First-principles data

Formula & Symmetry & System & Functional & Remark & Result \\
\hline
a-SiO$_2$ with a surface OH coverage of 4.1 per nm² & - & reaction Ru(dmbd)(CO)3 → Ru(dmbd)(CO)2* + CO (Ru(dmbd)(CO)3 = tricarbonyl(2,3-dimethylbutadiene)ruthenium) at a full inhibitor layer of butylphosphonic acid (bound by BuPO3H2 + OH* → PC4H10O3* + H2O; 3.4 per nm²), 10 Pa gas pressure, 1.45 nm² cell & transition-state theory on optB88-vdW//r²SCAN+rVV10 & not checked against measurements; from a constrained structure, not a true saddle; one patch of a glass that a learned potential made; the final products' energy is unknown; the slab has a lower form; with estimated vibrations & log10 of the net rate per site in s⁻¹ at 150 °C, for this reaction in the absence of competing ones -52.6; log10 of the net rate per site in s⁻¹ at 250 °C, for this reaction in the absence of competing ones -42.8; log10 of the net rate per site in s⁻¹ at 350 °C, for this reaction in the absence of competing ones -36.0 \\
gas-phase dissociative ionization e⁻ + IrMe(CO) → Ir(CO)⁺ + CH3 + 2 e⁻ & - & - & r²SCAN-D4//ωB97X-D3(BJ) & not checked against measurements; includes a large, rough spin-orbit shift & 0 K thermochemical threshold energy 11.09 eV \\
elemental tantalum & No. 229 & substitutional Rh on the Ta site at the 1/2⟨111⟩ edge dislocation, b = 1/2⟨111⟩, line direction ⟨112⟩, slip plane (110), defect spacing of 8.0 Å along the line & r²SCAN on PBEsol geometries & this method missed its lab check & binding energy to the dislocation (positive = attractive) 0.34 eV \\
4H-SiC & P63mc & F on C's site next to a vacancy of Si, 4H polytype, charge +2, spin 3/2, on the hexagonal site of Si and the quasi-cubic site of C, about Cs symmetry, nucleus: Si with 4 C at 1.84 to 1.89 Å, 1.84 Å from the atom with the most spin & DD-PBE0 on HSE06 geometries & a state with opposed spins is lower; not HSE06's ground state & ∫(ρ↑ − ρ↓) dV over the atom's Voronoi cell 0.014 electrons \\
the reaction CH2CH* + O* → C2H2* + OH* on Mo(111) & - & - & r²SCAN+rVV10//rev-vdW-DF2 & not checked against measurements & energy of reaction with all species adsorbed separately -0.28 eV \\
Zr–Ag pair (neutral atoms, isolated) & - & lowest-energy electronic solution found, classical scattering integral over the repulsive part of the pair potential, energy as E$_{CM}$ & scalar-relativistic MP2 & not checked against measurements & momentum-transfer cross section at 100 eV 4.78 Å²; momentum-transfer cross section at 300 eV 3.09 Å²; momentum-transfer cross section at 1000 eV 1.79 Å²; momentum-transfer cross section at 3000 eV 0.956 Å² \\
polar orthorhombic (Pca21) Hf0.5Zr0.5O2 with Sb on 12.5% of the cation sites and compensating vacancies on 3.12% of the O sites & - & stress-free, one quasi-random Hf14Zr14Sb4O62 cell & HSE06 on r²SCAN+rVV10 geometries & not checked against measurements & theoretical electronic band gap (counting any defect levels) 3.42 eV \\
MoP & P-6m2 & free-standing 1.58 nm diameter [2-1-10] nanowire, 44 atoms per repeat, as Mo22P22 & r2SCAN meta-GGA & - & bond deficit of the ideal cut normalised to the bulk bond count (r$_{cut}$ = 2.94 Å) 15 %; fraction of undercoordinated atoms in the ideal bulk-cut structure 41 % \\
dipalladium silicide & No. 189 & free-standing [2$\bar{1}$$\bar{1}$0] nanowire (d = 0.47 nm), Pd$_5$Si$_3$ per period, 8 atoms in total & r2SCAN meta-GGA & this method missed its lab check on elements' work functions; partly reconstructed from the ideal cut; magnetic here, unlike the bulk, perhaps spuriously & Φ 4.10 eV \\
bare TiN(100) & - & reaction [C5H7O2]* + Ru(EtCp)(dmpd) → dmpd* + [C5H7O2]Ru(EtCp)* (Ru(EtCp)(dmpd) = (2,4-dimethylpentadienyl)(ethylcyclopentadienyl)ruthenium) at a full inhibitor layer of acetylacetone (enol) (bound by Hacac → C5H7O2* + ½ H2; 3.4 per nm²), less one molecule per cell,, 1.78 nm² cell, gas at 10 Pa & transition-state theory on r²SCAN+rVV10 & not checked against measurements; a structure isn't fully relaxed; from a constrained structure, not a true saddle; its electronic state is in doubt; with estimated vibrations & log10 of the prefactor of the reaction from the adsorbed state in s⁻¹ at 250 °C 13.6; log10 of the rate constant from the adsorbed state in s⁻¹ at 250 °C -37.6 \\
amorphous Ga-Zn oxide (Ga:Zn = 1:1) & - & Zn atom (neighbours O at 1.90, 1.97 and 1.99 Å; nearest metal Ga at 2.90 Å; 1.87 Å from the defect) with the most spin in its sphere at an O vacancy (charge +1; the missing O was bonded to 1 Ga and 3 Zn; nearest metals Zn at 1.9 Å, Zn at 1.9 Å, Ga at 2.0 Å, Zn at 2.1 Å and Zn at 3.7 Å) & LAK on r²SCAN geometries & a learned potential made the glass; this form is never the stable one in HSE06 & integrated s spin density within the atom's PAW sphere 0.029 electrons; p component of the local spin magnetization in the PAW sphere 0.034 electrons; d contribution to the atomic spin moment inside the PAW sphere 0.008 electrons \\
aqueous cleavage of the Si-O bond of Si(CH3)3-OSiH3 (a cluster model of a low-k organosilicate) by water (helped by H2PO4⁻) & - & reactants plus 3 explicit H2O, etchant conc. 1 M, direct non-adduct route & ωB97M-V/SMD//B3LYP-D4 & this method missed its lab check & gas-phase electronic energy component of the Gibbs free energy of activation at 25 °C 211.7 kJ mol⁻¹; continuum solvation term of the activation Gibbs energy ΔG‡ at 25 °C -128.4 kJ mol⁻¹; zero-point component ΔE$_{ZPE}$ of the Gibbs activation energy at 25 °C -2.5 kJ mol⁻¹; thermal enthalpy component of the free energy barrier at 25 °C 4.1 kJ mol⁻¹; entropy term (-TΔS) of the free energy barrier at 25 °C 43.8 kJ mol⁻¹ \\